First-principles data

B2GP-PLYP-D3(BJ)//ωB97X-D3(BJ) run on gas-phase ion-pair dissociation e⁻ + TeHF → TeF⁺ + H⁻ + e⁻ (remark: not checked against measurements) finished: thermodynamic energy threshold E_thr at 0 K = 11.12 eV
CCSD(T)//ωB97X-D3(BJ) run on O-loss channel forming AlF2⁻ in DEA to gaseous AlOF2 (remark: not checked against measurements) finished: thermodynamic energy threshold E_thr at 0 K = 2.55 eV
B2GP-PLYP-D3(BJ)//ωB97X-D3(BJ) run on gas-phase dissociative electron attachment e⁻ + WOF4(NHMe2) → WOF4⁻ + HNMe2 (remark: not checked against measurements) finished: thermodynamic energy threshold E_thr at 0 K = -0.97 eV
CCSD(T)//ωB97X-D3(BJ) run on Cl-loss channel forming AlCl(PH3)⁻ in DEA to gaseous AlCl2(PH3) (remark: not checked against measurements) finished: thermodynamic energy threshold E_thr at 0 K = 3.21 eV
r2SCAN-D4//ωB97X-D3(BJ) run on InHI + I⁺ + 2e⁻ channel in the electron ionization of gas-phase InHI2 (remark: not checked against measurements) finished: thermodynamic energy threshold E_thr at 0 K = 13.12 eV
PBE0-D3(BJ)//ωB97X-D3(BJ) run on the gas-phase dissociative ionization e⁻ + TiF2 → TiF⁺ + F + 2 e⁻ (remark: not checked against measurements) finished: thermodynamic energy threshold E_thr at 0 K = 13.26 eV
CCSD(T)//ωB97X-D3(BJ) run on the gas-phase dissociative ionization e⁻ + MoBr(CO)2 → MoBr(CO)⁺ + CO + 2 e⁻ (remark: not checked against measurements; a ground state's spin is unsure) finished: thermodynamic energy threshold E_thr at 0 K = 9.22 eV
B2GP-PLYP-D3(BJ)//ωB97X-D3(BJ) run on the gas-phase dissociative ionization e⁻ + CF3CHFCF3 → CF3CHF⁺ + CF3 + 2 e⁻, parent molecule: 1,1,1,2,3,3,3-heptafluoropropane (remark: this method's mean absolute error is over its lab check's limit) finished: thermodynamic energy threshold E_thr at 0 K = 13.48 eV
CCSD(T)//ωB97X-D3(BJ) run on gas-phase ion-pair dissociation e⁻ + SiH3(NH2) → SiH2(NH2)⁺ + H⁻ + e⁻ (remark: not checked against measurements) finished: thermodynamic energy threshold E_thr at 0 K = 9.80 eV
PBE0-D3(BJ)//ωB97X-D3(BJ) run on the gas-phase dissociative ionization e⁻ + TaO(NH2) → Ta(NH2)⁺ + O + 2 e⁻ (remark: not checked against measurements; a ground state's spin is unsure) finished: thermodynamic energy threshold E_thr at 0 K = 14.66 eV
PBE0-D3(BJ)//ωB97X-D3(BJ) run on gas-phase ion-pair dissociation e⁻ + CClI → CI⁺ + Cl⁻ + e⁻ (remark: not checked against measurements) finished: thermodynamic energy threshold E_thr at 0 K = 8.65 eV
B2GP-PLYP-D3(BJ)//ωB97X-D3(BJ) run on gas-phase dissociative ionization e⁻ + AlMeI2 → AlI2⁺ + CH3 + 2 e⁻ (remark: not checked against measurements) finished: thermodynamic energy threshold E_thr at 0 K = 10.43 eV
CCSD(T)//ωB97X-D3(BJ) run on F-loss channel forming WCl⁻ in DEA to gaseous WFCl (remark: not checked against measurements; a ground state's spin is unsure) finished: thermodynamic energy threshold E_thr at 0 K = 4.35 eV
ωB97M-V//ωB97X-D3(BJ) run on O-loss channel forming HfH⁻ in DEA to gaseous Hf(O)H (remark: not checked against measurements) finished: thermodynamic energy threshold E_thr at 0 K = 7.39 eV
B2GP-PLYP-D3(BJ)//ωB97X-D3(BJ) run on the gas-phase dissociative electron attachment e⁻ + ZnEtPh → ZnPh + C2H5⁻ (remark: not checked against measurements) finished: thermodynamic energy threshold E_thr at 0 K = 3.16 eV
r2SCAN-D4//ωB97X-D3(BJ) run on gas-phase dissociative electron attachment e⁻ + LaCl2(OiPr) → LaCl2 + OiPr⁻ (remark: not checked against measurements) finished: thermodynamic energy threshold E_thr at 0 K = 3.15 eV
ωB97M-V//ωB97X-D3(BJ) run on gas-phase dissociative ionization e⁻ + InF3(OMe2) → InF2(OMe2) + F⁺ + 2 e⁻ (remark: not checked against measurements) finished: thermodynamic energy threshold E_thr at 0 K = 22.15 eV
PBE0-D3(BJ)//ωB97X-D3(BJ) run on gas-phase dissociative electron attachment e⁻ + AlCl(NMe2) → AlCl⁻ + NMe2 (remark: not checked against measurements) finished: thermodynamic energy threshold E_thr at 0 K = 1.65 eV
ωB97M-V//ωB97X-D3(BJ) run on dissociation of an isolated AsH2Cl molecule into AsH2 and Cl⁻ upon capture of a free electron (remark: not checked against measurements) finished: thermodynamic energy threshold E_thr at 0 K = -0.45 eV
CCSD(T)//ωB97X-D3(BJ) run on NiF + Cl⁺ + 2e⁻ channel in the electron ionization of gas-phase NiFCl (remark: not checked against measurements) finished: thermodynamic energy threshold E_thr at 0 K = 17.10 eV
PBE0-D3(BJ)//ωB97X-D3(BJ) run on the gas-phase dissociative ionization e⁻ + MoCp(OH)2 → MoCp(OH) + OH⁺ + 2 e⁻ (remark: not checked against measurements; a ground state's spin is unsure) finished: thermodynamic energy threshold E_thr at 0 K = 16.52 eV
B2GP-PLYP-D3(BJ)//ωB97X-D3(BJ) run on gas-phase ion-pair formation e⁻ + ZnMe(NHMe) → Zn(NHMe)⁺ + CH3⁻ + e⁻ (remark: not checked against measurements; a ground state's spin is unsure) finished: thermodynamic energy threshold E_thr at 0 K = 10.86 eV
PBE0-D3(BJ)//ωB97X-D3(BJ) run on H-atom loss on electron ionization of gaseous HSO2 (products: SO2⁺ + H + 2 e⁻) (remark: not checked against measurements) finished: thermodynamic energy threshold E_thr at 0 K = 13.15 eV
ωB97M-V//ωB97X-D3(BJ) run on gas-phase dissociative electron attachment e⁻ + AsH2Et → AsH2 + C2H5⁻ (remark: not checked against measurements) finished: thermodynamic energy threshold E_thr at 0 K = 2.79 eV